Computed values

According to DFT-r2SCAN, Ca₄CdS₅ [#160] has a density of 2.41 g/cm³, an energy above competing phases of 272 meV/atom and a cohesive energy of 4.28 eV/atom.
At the DFT-r2SCAN level, CdBeSe₂ [#33] shows a density of 5.22 g/cm³, an energy above competing phases of 26 meV/atom and a cohesive energy of 3.31 eV/atom.
In the lab, TiNi (Pm-3m) shows a density of 6.45 g/cm³ (austenite, typical value for wire). At the DFT-r2SCAN level, B2 titanium nickelide [#221] shows a density of 6.63 g/cm³, an energy above competing phases of 71 meV/atom, a cohesive energy of 5.00 eV/atom and a states at Fermi level of 1.23 per eV per atom.
In the lab, Bi2Se3 (R-3m) shows a density of 7.51 g/cm³ (298 K). According to rev-vdW-DF2, alpha-dibismuth triselenide has a density of 7.47 g/cm³ and an energy above competing phases of -68 meV/atom.
At the DFT-r2SCAN level, La₁₂Ni₆Zn [#204] shows a density of 6.61 g/cm³, an energy above competing phases of -2 meV/atom, a cohesive energy of 4.26 eV/atom and a states at Fermi level of 0.90 per eV per atom.
At the DFT-r2SCAN level, TiP-type HfAs [P63/mmc] shows a density of 10.65 g/cm³, an energy above competing phases of -192 meV/atom, a cohesive energy of 5.77 eV/atom and a states at Fermi level of 0.29 per eV per atom.
At the HSE06+D3 level, Ho₂O₂Se [#164] shows a density of 8.96 g/cm³ and an energy above competing phases of -105 meV/atom.
When ScS (NaCl type, Fm-3m) is measured, the density is 3.66 g/cm³ (298 K). At the DFT-r2SCAN level, ScS (scandium monosulphide) [#194] shows a density of 3.60 g/cm³, an energy above competing phases of -54 meV/atom, a cohesive energy of 5.61 eV/atom and a states at Fermi level of 0.39 per eV per atom.
According to DFT-r2SCAN, Cd₄TeS₃ [#160] has a density of 5.06 g/cm³, an energy above competing phases of 40 meV/atom and a cohesive energy of 2.64 eV/atom.
When ZnTiO3 (R-3) is measured, the density is 5.16 g/cm³. According to r2SCAN+U, ilmenite-type zinc metatitanate [#148] has a density of 5.18 g/cm³ and an energy above competing phases of 11 meV/atom.
According to r2SCAN+U, SrZnV(PO₄)₂ [#2] has a density of 4.16 g/cm³ and an energy above competing phases of 26 meV/atom.
According to DFT-r2SCAN, BaRhBi [#12] has a density of 8.19 g/cm³, an energy above competing phases of 43 meV/atom, a cohesive energy of 3.94 eV/atom and a states at Fermi level of 0.39 per eV per atom.
According to DFT-PBEsol, V₁₀Ge₃Si₃ [#42] has a density of 6.45 g/cm³, an energy above competing phases of 33 meV/atom and a states at Fermi level of 0.59 per eV per atom.
According to r2SCAN+D4, Li₂LaGa₄ [#166] has a density of 5.52 g/cm³, an energy above competing phases of 2 meV/atom and a states at Fermi level of 0.20 per eV per atom.
According to r2SCAN+rVV10, Sr2Pd [C2/m] has a density of 4.38 g/cm³, an energy above competing phases of 14 meV/atom, a cohesive energy of 3.20 eV/atom and a states at Fermi level of 0.51 per eV per atom.
According to DFT-r2SCAN, In₂Ta₃Cl₉ [#12] has a density of 4.95 g/cm³, an energy above competing phases of -9 meV/atom and a cohesive energy of 4.26 eV/atom.